First-principles data

Task: estimate the DFT (LDA) result for NaCl-type Al0.75Sc0.25N with B substituting 8.33% of the cations (stress-free, one quasi-random Al32Sc12B4N48 cell) (remark: the same calculation in HSE06 missed its lab check).
Answer: calculated band gap (counting any defect levels) 1.72 eV

Q: What does HSE06 on r²SCAN+rVV10 geometries give for the 180° domain wall on (100) in polar orthorhombic (Pca21) Hf0.5Zr0.5O2 (with the tetragonal pattern reversed and the polar layers shifted by half a cell, cations ordered in planes that alternate along c) (remark: not checked against measurements)?
A: The calculated band gap (of a single domain, on the supercell's k-mesh) is 5.62 eV, the calculated band gap (with the walls, on the supercell's k-mesh) is 5.39 eV, the valence band edge relative to a single domain's is 0.10 eV and the conduction band edge relative to a single domain's is -0.13 eV.

Q: What does DFT-r2SCAN give for P21/c Hf0.5Zr0.5O2 with N substituting on 6.25% of anion sites, charge-balanced by O vacancies at 3.12% site concentration (stress-free, one quasi-random Hf16Zr16O58N4 cell) (remark: not checked against measurements)?
A: The calculated band gap (counting any defect levels) is 3.52 eV.

Task: estimate the HSE06 on r²SCAN+rVV10 geometries result for a bilayer of α-In2Se3-type In2S3 (fourfold side up) on α-In2Se3-type In2S3 (fourfold side down) in AbBcA CaBbC stacking (sites lettered from the bottom, anions in capitals) (remark: not checked against measurements).
Answer: calculated band gap 1.95 eV

Q: What does optB86b-vdW give for a 5-layer stack of WSe2 in AbA BcB CbC BaB AcA stacking (sites lettered from the bottom, anions in capitals) (remark: not checked against measurements)?
A: The calculated band gap is 1.06 eV.

Task: estimate the DFT-PBEsol result for a perovskite CaTiO3 supercell of 8 formula units with 1 Ti replaced by Mg and another 2 by Ta (lowest arrangement found, stress-free, space group P1) (remark: not checked against measurements).
Answer: calculated band gap 2.39 eV

Q: What does r²SCAN+rVV10 give for cubic rocksalt (B1) AlN with magnesium and titanium substituting 8.33% and 8.33% of the cations, respectively (stress-free, one quasi-random Al40Mg4Ti4N48 cell) (remark: the same calculation in HSE06 missed its lab check)?
A: The calculated band gap (counting any defect levels) is 1.56 eV.

Q: What does DFT-HSE06 give for orthorhombic (oIII, Pca2_1) Hf0.25Zr0.75O2 with 6.25% of its oxygen sites left vacant without charge compensation (stress-free, one quasi-random Zr24Hf8O60 cell) (remark: not checked against measurements)?
A: The calculated band gap (counting any defect levels) is 1.60 eV.

Task: estimate the HSE06 on r²SCAN+rVV10 geometries result for layer-ordered wurtzite AlN with Sc on 16.7% of cation sites, all in every second (0001) cation layer (stress-free, Al40Sc8N48 cell, lowest unconstrained path found for polarization reversal in 48 formula units).
Answer: calculated band gap (at the transition state) 4.46 eV

Q: What does HSE06 on r²SCAN+rVV10 geometries give for aluminum-doped ZrO2, monoclinic P21/c polymorph, 6.25% cation-site substitution, 1.56% of O sites vacant as compensation (clamped to the polar phase's (111) plane at +3% biaxial strain, in its own lowest orientation, one quasi-random Zr30Al2O63 cell) (remark: not checked against measurements)?
A: The calculated band gap (counting any defect levels) is 5.36 eV.

Task: estimate the HSE06 on r²SCAN+rVV10 geometries result for tetragonal (P42/nmc) HfO2 with Mg on 3.12% of the cation sites and compensating vacancies on 1.56% of the O sites (clamped to the polar phase's (111) plane at -2% biaxial strain, in its own lowest orientation, one quasi-random Hf31MgO63 cell) (remark: not checked against measurements; the tetragonal cell is distorted, and is tetragonal only on average).
Answer: calculated band gap (counting any defect levels) 6.02 eV

Task: estimate the HSE06 on r²SCAN+rVV10 geometries result for tetragonal-phase ZrO2 with space group P42/nmc (clamped to the polar phase's (011) plane at -2% biaxial strain, in its own lowest orientation) (remark: not checked against measurements).
Answer: calculated band gap 5.65 eV

Task: estimate the HSE06 on r²SCAN+rVV10 geometries result for wz-Al0.67Sc0.33N with a cation-site La concentration of 8.33% ((0001) film at +1% biaxial strain, one quasi-random Al28Sc16La4N48 cell) (remark: this method missed its lab check).
Answer: calculated band gap (counting any defect levels) 3.76 eV

Q: What does HSE06 on r²SCAN+rVV10 geometries give for perovskite-structured SrTiO3 ((001) film clamped to the lattice of SrVO3, space group I4cm) (remark: not checked against measurements)?
A: The calculated band gap is 3.71 eV.

Task: estimate the HSE06 on r²SCAN+rVV10 geometries result for m-Hf0.5Zr0.5O2 (P21/c) (clamped to the polar phase's (101) plane at -1% biaxial strain, in its own lowest orientation, one quasi-random Hf16Zr16O64 cell) (remark: not checked against measurements; the monoclinic phase is strongly distorted).
Answer: calculated band gap 6.06 eV

Task: estimate the HSE06 on r²SCAN+rVV10 geometries result for the 180° domain wall on (10-10) in wurtzite AlN (the zigzag inversion boundary IDB*, at +2% biaxial strain across the polar axis) (remark: not checked against measurements; small changes of the gap are unreliable).
Answer: calculated band gap (of a single domain, on the supercell's k-mesh) 5.20 eV, calculated band gap (with the walls, on the supercell's k-mesh) 5.09 eV, valence band edge relative to a single domain's 0.07 eV and conduction band edge relative to a single domain's -0.03 eV